tetragonal Pd8SeS (space group P-4, #81) / PBEsol+DMFT / largest paramagnetic-state d-shell local moment at long times 0.032 μB / max. instantaneous d moment 0.705 μB / mass enhancement m*/m 1.087
Cu3Au-type MnPt3, aluminum atom occupying a manganese lattice site (Al_Mn), 1 in 8 / PBEsol+DMFT / largest paramagnetic-state d-shell local moment at long times 3.954 μB / max. instantaneous d moment 4.061 μB
hexagonal Dy3PdIn5 (space group P-62m, #189) / PBEsol+DMFT / largest paramagnetic-state d-shell local moment at long times 0.000 μB / max. instantaneous d moment 0.745 μB / mass enhancement m*/m 1.001
rhombohedral LiCrSe2 (space group R-3m, #166) / PBEsol+DMFT / largest paramagnetic-state d-shell local moment at long times 3.225 μB / max. instantaneous d moment 3.420 μB
orthorhombic Nb2MoVS8 (space group Pmm2, #25) / PBEsol+DMFT / largest paramagnetic-state d-shell local moment at long times 0.816 μB / max. instantaneous d moment 1.921 μB
orthorhombic IrNi5 (space group Amm2, #38) / PBEsol+DMFT / largest paramagnetic-state d-shell local moment at long times 0.419 μB / max. instantaneous d moment 1.059 μB
rhombohedral FeCo3PtNi3 (space group R-3m, #166), neutral iron vacancy (V_Fe), 32-atom cell / PBEsol+DMFT / largest paramagnetic-state d-shell local moment at long times 2.615 μB / max. instantaneous d moment 2.816 μB
CrIr2Rh (space group I4/mmm), (100) surface, 3.8 Å film / PBEsol+DMFT / largest paramagnetic-state d-shell local moment at long times 0.638 μB / max. instantaneous d moment 2.124 μB / mass enhancement m*/m 1.280
CoNi2Cu2Al5 (space group P4mm) / PBEsol+DMFT / largest paramagnetic-state d-shell local moment at long times 0.271 μB / max. instantaneous d moment 1.309 μB
NbWCo10Pt2Al2 (space group Imm2) / PBEsol+DMFT / largest paramagnetic-state d-shell local moment at long times 0.587 μB / max. instantaneous d moment 1.735 μB / mass enhancement m*/m 1.723
monoclinic VSnPtS6 (space group Cm, #8), neutral sulfur vacancy (Vac_S) (next to 2 Sn and 1 V), 27-atom cell / PBEsol+DMFT / largest paramagnetic-state d-shell local moment at long times 2.100 μB / max. instantaneous d moment 2.478 μB
BaMnRhP2 (space group I-4m2), (100) surface, 3.9 Å film / PBEsol+DMFT / largest paramagnetic-state d-shell local moment at long times 3.359 μB / max. instantaneous d moment 3.539 μB
AgCo2NiF8, (010) slab, about 10 Å thick (on the ordered crystal's own axes), with Cl for the outermost F / PBEsol+DMFT / largest paramagnetic-state d-shell local moment at long times 2.906 μB / max. instantaneous d moment 2.922 μB
tetragonal Ti2VCN2 (space group I4/mmm, #139), neutral vanadium vacancy (Vac_V), 30-atom cell / PBEsol+DMFT / largest paramagnetic-state d-shell local moment at long times 0.130 μB / max. instantaneous d moment 1.748 μB
tetragonal YNi2SiP (space group I4mm, #107), (100) surface, 3.9 Å film / PBEsol+DMFT / largest paramagnetic-state d-shell local moment at long times 0.038 μB / max. instantaneous d moment 0.978 μB / mass enhancement m*/m 1.127
tetragonal TiNb2CN2 (space group I4/mmm, #139), (110) surface, 4.3 Å film / PBEsol+DMFT / largest paramagnetic-state d-shell local moment at long times 0.118 μB / max. instantaneous d moment 1.617 μB / mass enhancement m*/m 1.131
2H-CuAlO2 (space group P63/mmc, #194) / PBEsol+DMFT / largest paramagnetic-state d-shell local moment at long times 0.005 μB / max. instantaneous d moment 0.365 μB
tetragonal NaLi2CrO4 (space group I-42m, #121), (100) surface, 5.0 Å film / PBEsol+DMFT / largest paramagnetic-state d-shell local moment at long times 0.985 μB / max. instantaneous d moment 1.785 μB
monoclinic Co2Ge3O8 (space group C2/m, #12), antimony atom occupying a germanium lattice site (Sb_Ge) (site 2 of 2), 1 in 6 / PBEsol+DMFT / largest paramagnetic-state d-shell local moment at long times 2.918 μB / max. instantaneous d moment 2.935 μB
NaCu2H2Se2O10 (space group C2/m) / PBEsol+DMFT / largest paramagnetic-state d-shell local moment at long times 0.475 μB / max. instantaneous d moment 0.903 μB
HfVW2O10 (space group Cm) / PBEsol+DMFT / largest paramagnetic-state d-shell local moment at long times 0.956 μB / max. instantaneous d moment 1.632 μB / mass enhancement m*/m 2.434
alpha-WC, niobium atom occupying a tungsten lattice site (Nb_W), 1 in 18 / PBEsol+DMFT / largest paramagnetic-state d-shell local moment at long times 0.030 μB / max. instantaneous d moment 1.649 μB
CuMn2Se4 (space group Fd-3m) / PBEsol+DMFT / largest paramagnetic-state d-shell local moment at long times 3.627 μB / max. instantaneous d moment 3.797 μB
tetragonal SrFeB (space group P4/nmm, #129), (100) surface, 7.4 Å film / PBEsol+DMFT / largest paramagnetic-state d-shell local moment at long times 0.529 μB / max. instantaneous d moment 1.780 μB / mass enhancement m*/m 1.487
trigonal Hf3Zr3NiSb2 (space group P31m, #157) / PBEsol+DMFT / largest paramagnetic-state d-shell local moment at long times 0.034 μB / max. instantaneous d moment 1.082 μB
orthorhombic SrLaNiO4 (space group Cmcm, #63) / PBEsol+DMFT / largest paramagnetic-state d-shell local moment at long times 0.535 μB / max. instantaneous d moment 1.347 μB
ZrCo2P2 (space group Fmmm) / PBEsol+DMFT / largest paramagnetic-state d-shell local moment at long times 0.278 μB / max. instantaneous d moment 1.345 μB / mass enhancement m*/m 1.465
tetragonal La2Cr2CSi2 (space group I4/mmm, #139) / PBEsol+DMFT / largest paramagnetic-state d-shell local moment at long times 0.538 μB / max. instantaneous d moment 1.968 μB
Ir3RhAl4 (space group I4/mmm) / PBEsol+DMFT / largest paramagnetic-state d-shell local moment at long times 0.082 μB / max. instantaneous d moment 1.121 μB / mass enhancement m*/m 1.036
monoclinic Li2NiCuO4 (space group P2/m, #10) / PBEsol+DMFT / largest paramagnetic-state d-shell local moment at long times 0.367 μB / max. instantaneous d moment 1.211 μB
tetragonal RuPtAl2 (space group P4/mmm, #123) / PBEsol+DMFT / largest paramagnetic-state d-shell local moment at long times 0.033 μB / max. instantaneous d moment 1.362 μB
tetragonal ScCr2Ga4 (space group I4/mmm, #139) / PBEsol+DMFT / largest paramagnetic-state d-shell local moment at long times 0.679 μB / max. instantaneous d moment 2.157 μB / mass enhancement m*/m 1.617